Calculated properties

r2SCAN gives a neutral Nb interstitial in NbAgIn2 (space group P4/mmm) (32-atom cell) a largest shift of a host atom of 3.146 Å.